crystal, symmetry, theory, result
Sc4 Zn1, I4/mmm, DFT (r2SCAN), width of the hyperbolic range of photon energy 0.00 eV; chroma C* 1; lightness L* 73; redness a* 1; yellowness b* 1; least plasma energy over polarisations 2.54 eV
Pr3RuGe2, Pnma, DFT (r2SCAN), width of the hyperbolic range of photon energy 0.00 eV; chroma C* 4; lightness L* 76; redness a* 1; yellowness b* 4; least plasma energy over polarisations 1.02 eV
Ba10Ge7O3, P-6m2, r²SCAN+rVV10, width of the hyperbolic range of photon energy 0.17 eV; chroma C* 6; lightness L* 64.1; redness a* -5; yellowness b* -2; least plasma energy over polarisations 0.74 eV
Pb1 Sn3, P-4m2, r²SCAN+rVV10, width of the hyperbolic range of photon energy 0.00 eV; chroma C* 6; lightness L* 71; redness a* 2; yellowness b* -6; least plasma energy over polarisations 1.57 eV
Pd7 Zn1, Fm-3m, DFT (r2SCAN), width of the hyperbolic range of photon energy 0.00 eV; chroma C* 5; lightness L* 85; redness a* 2; yellowness b* 5; least plasma energy over polarisations 6.15 eV
ZrSi2-type HfGe2, -, DFT (r2SCAN), width of the hyperbolic range of photon energy 0.00 eV; chroma C* 3; lightness L* 79.7; redness a* 1; yellowness b* 3; least plasma energy over polarisations 2.45 eV
C1 Hf1 Ta2, Cmmm, DFT (r2SCAN), width of the hyperbolic range of photon energy 0.00 eV; chroma C* 2; lightness L* 77; redness a* -1; yellowness b* -1; least plasma energy over polarisations 3.52 eV
LiCu3Ge, P21/m, DFT (r2SCAN), width of the hyperbolic range of photon energy 0.00 eV; chroma C* 10; lightness L* 79; redness a* 7; yellowness b* 7; least plasma energy over polarisations 5.34 eV
C1 Ni6 Sc2, P4/mmm, DFT (r2SCAN), width of the hyperbolic range of photon energy 0.00 eV; chroma C* 8; lightness L* 79; redness a* 1; yellowness b* 8; least plasma energy over polarisations 2.15 eV
Al1 La2 Pt4 Si3, P-4m2, DFT (r2SCAN), width of the hyperbolic range of photon energy 0.00 eV; chroma C* 7; lightness L* 70.9; redness a* 7; yellowness b* 0.0; least plasma energy over polarisations 2.20 eV
Ba1 Bi1 La1, I4/mmm, DFT (r2SCAN), width of the hyperbolic range of photon energy 0.02 eV; chroma C* 3; lightness L* 67; redness a* -2; yellowness b* -2; least plasma energy over polarisations 0.98 eV
Ge2 Ho1 Mn2, I4/mmm, DFT (r2SCAN), width of the hyperbolic range of photon energy 0.00 eV; chroma C* 1; lightness L* 73.3; redness a* -1; yellowness b* 1; least plasma energy over polarisations 1.63 eV
Sc5Pd4Si6, Immm, r²SCAN+rVV10, width of the hyperbolic range of photon energy 0.00 eV; chroma C* 1; lightness L* 76; redness a* -1; yellowness b* 1; least plasma energy over polarisations 1.56 eV
Te4 V3, C2/m, r²SCAN+rVV10, width of the hyperbolic range of photon energy 0.00 eV; chroma C* 1; lightness L* 68; redness a* 1; yellowness b* -1; share of sunlight that a flat surface absorbs 61 %
Ge2 V1, P6_222, DFT (r2SCAN), width of the hyperbolic range of photon energy 0.00 eV; chroma C* 3; lightness L* 77; redness a* 2; yellowness b* 3; least plasma energy over polarisations 2.65 eV
Bi1 Ca1 Sc1, I4/mmm, DFT (r2SCAN), width of the hyperbolic range of photon energy 0.09 eV; chroma C* 8; lightness L* 66; redness a* -4; yellowness b* -6; least plasma energy over polarisations 1.01 eV